| Formula | Space group | System | Method | Remark | Result | expt. |
|---|---|---|---|---|---|---|
| rhombohedral Li4RuH6 | R-3c | v_{Ru}⁰ defect, 44-atom host supercell | hybrid DFT (HSE06) | - | theoretical largest gap near E_F 3.383 eV; theoretical energy gap between occupied and unoccupied states 0.000 eV | - |
| zircon DyVO4(110) surface | - | 5.0 Å thick layer | DFT (PBEsol) | - | max. atomic spin moment m_s 4.810 μ_B | - |
| orthorhombic TiAu2Zn2(001) surface | Cmcm | 6.5 Å thick layer | DFT (r2SCAN) | - | surface energy γ 1.33 J m-2 | - |
| orthorhombic Y3Ir2Pd | Cmmm | Pd_{Y}⁰ defect (8-fold site), 24-atom host supercell | hybrid DFT (HSE06) | - | D(E) averaged from about 0.4 eV below to about 0.4 eV above E_F 0.367 states/eV per atom | - |
| orthorhombic TaPt(001) surface | Pmma | 5.0 Å thick layer | DFT (r2SCAN) | - | work function 4.22 eV | - |
| triclinic ordered MgSi0.75Ge0.25P0.5As1.5 | P1 | - | PET-OMAD-S (machine-learned potential) | - | Voigt–Reuss–Hill shear modulus 25.14 GPa; E_Hill 66.38 GPa; ω_max(Γ) of the simulation cell 452.3 cm⁻¹; mixing energy relative to Mg2Si2PAs3 and Mg2Ge2PAs3 in the C2 structure 0.547 meV atom⁻¹; Poisson's ratio from the Hill-averaged bulk and shear moduli 0.320; polycrystalline longitudinal sound velocity 5.240 km s⁻¹ | - |
| monoclinic Li2H6S3O | Cm | - | SG4 | - | theoretical band gap 3.73 eV | - |
| hexagonal KAs4O6Br | P6/mmm | Cu_{i}⁰ defect, relative to the pure elements, supercell of 36 atoms | DFT (LDA) | doubtful: it includes the strain energy of another functional's geometry | formation energy 2.11 eV | - |
| ZrO2 | Pca21 | Re substituting for Zr, 1 in 8 | HISS | - | theoretical largest gap near E_F 3.839 eV; theoretical energy gap between occupied and unoccupied states 3.839 eV; net spin magnetization integrated over the cell 3 μ_B | undoped ZrO2 (phase not stated): band gap 5.7 eV (approximate) |
| monoclinic Pb2PdCl6(001) surface | P2_1/c | 12.1 Å thick layer | hybrid DFT (HSE06) | - | theoretical band gap 3.06 eV | - |
| Sn4Zn4Te5Se3 | Cmm2 | - | vdW-DF3-opt2 | doubtful: it includes the strain energy of another functional's geometry | mixing energy relative to SnZnSe2 and SnZnTe2 in the Pmn21 structure 11.74 meV atom⁻¹ | - |
| SrSc4Zn5 | - | (110) thin film, thickness: approx. 7 Å, indexing: ordered cell, substitution: Ca for outermost Sr | DFT (LDA) | - | D(E) averaged from about 0.2 eV below to about 0.2 eV above E_F 1.009 states/eV per atom | - |
| monoclinic MgCd2STe2 | Cm | Sb_{Cd} defect (site 3 of 4), 1 out of 12 | hybrid DFT (HSE06) | - | length of lattice vector a 16.43 angstrom; unit-cell edge length b 4.462 angstrom; c 10.74 angstrom; mean dopant-site bond length (CN = 4) 3.049 angstrom; change in average atomic volume 1.340 % | - |
| rhombohedral V2CS | R-3m | Va_{S}⁰ defect, 28-atom host supercell | DFT (r2SCAN) | - | D(E) averaged from about 0.4 eV below to about 0.4 eV above E_F 0.707 states/eV per atom | - |
| tetragonal ZrNi2Si2 | I4/mmm | Mo_{Zr} defect, 1 out of 5 | hybrid DFT (HSE06) | - | D(E) averaged from about 0.4 eV below to about 0.4 eV above E_F 0.366 states/eV per atom | - |
| tetragonal Rb4TlF5 | I4 | v_{F}⁰ defect (6-fold site), relative to the pure elements, supercell of 40 atoms | r²SCAN+rVV10 | - | formation energy 5.88 eV | - |
| MgPt5Al2 | I4/mmm | - | hybrid DFT (HSE06) | - | D(E) averaged from about 0.2 eV below to about 0.2 eV above E_F 0.233 states/eV per atom | - |
| monoclinic V3PtN(100) surface | C2/m | 17.6 Å thick layer | hybrid DFT (HSE06) | - | theoretical band gap 0.00 eV | - |
| tetragonal Cs4Ga2H8ClF | I4/mmm | - | DFT (PBEsol) | - | atomic volume 22.7 A^3/atom | - |
| trigonal HfPtTe4 | P-3m1 | v_{Te}⁰ defect (next to 3 Hf), 24-atom host supercell | rev-vdW-DF2 | - | D(E) averaged from about 0.4 eV below to about 0.4 eV above E_F 0.389 states/eV per atom | - |
| orthorhombic LiNd2O3H(010) surface | Immm | 3.6 Å thick layer | hybrid DFT (HSE06) | - | magnetization M 0.86 μB per atom | - |
| trigonal CuRhAl3 | P3m1 | - | SOGGA11 | - | atomic volume 15.6 A^3/atom | - |
| monoclinic In3Ga3PSb5 | Cm | Hg_{In} defect (next to 1 P and 3 Sb), 1 out of 9 | DFT (r2SCAN) | - | length of lattice vector a 14.60 angstrom; unit-cell edge length b 4.360 angstrom; c 12.55 angstrom; mean dopant-site bond length (CN = 4) 2.741 angstrom; change in average atomic volume -0.380 % | - |
| tetragonal Cd2SnSe4 | I-42m | Au_{Cd} defect, 1 out of 10 | DFT (r2SCAN) | - | theoretical largest gap near E_F 0.849 eV; theoretical energy gap between occupied and unoccupied states 0.290 eV | - |
| tetragonal Mg3Y2(110) surface | P4/mmm | 5.3 Å thick layer | DFT (r2SCAN) | - | mean nearest-neighbour distance 3.191 angstrom; slab thickness between the outermost nuclei 3.320 angstrom; shortest nearest-neighbor distance 3.134 angstrom | - |
| trigonal InSnCrF6 | P3 | atomically thin sheet, layer number N = 1 | HSEsol | doubtful | valence band maximum below the vacuum level 8.73 eV | - |
| rhombohedral Hf3Ti2C2N3 | R-3m | v_{N}⁰ defect (next to 6 Hf), 40-atom host supercell | DFT (r2SCAN) | - | D(E) averaged from about 0.4 eV below to about 0.4 eV above E_F 0.294 states/eV per atom | - |
| Rb2ScAlF4Cl4 | I4/mmm | - | AM05 | doubtful: it includes the strain energy of another functional's geometry | mixing energy relative to RbScF2Cl2 and RbAlF2Cl2 in the P4/mmm structure -11.75 meV atom⁻¹ | - |
| Rb2MoWCl12 | R-3m | - | DFT (PBEsol) | - | D(E) averaged from about 0.4 eV below to about 0.4 eV above E_F 0.539 states/eV per atom; DOS spin polarization near E_F 66.57 %; max. atomic spin moment m_s 1.089 μ_B | - |
| tetragonal Ag3Cu7 | P4mm | - | MEAM (force field) | - | elastic stiffness constant C44 81.86 GPa; Poisson's ratio from the Hill-averaged bulk and shear moduli 0.326; polycrystalline longitudinal sound velocity 4.640 km s⁻¹; shear sound speed (polycrystalline) 2.357 km s⁻¹; Debye temperature Θ_D from the average sound velocity 331.9 K | - |
| monoclinic BaH2I2O7 | C2/c | As_{O} defect (site 4 of 4), 1 out of 14 | hybrid DFT (HSE06) | - | theoretical energy gap between occupied and unoccupied states 1.715 eV; net spin magnetization integrated over the cell 1 μ_B; max. atomic spin moment m_s 0.270 μ_B | - |
| orthorhombic WAlO4 | Cmmm | Si_{O} defect (next to 1 Al and 2 W), doped with 12.5% silicon | DFT (r2SCAN) | doubtful: the average over energy may be far from the value at the Fermi level itself, and can even change the other way | D(E) averaged from about 0.4 eV below to about 0.4 eV above E_F 0.226 states/eV per atom | - |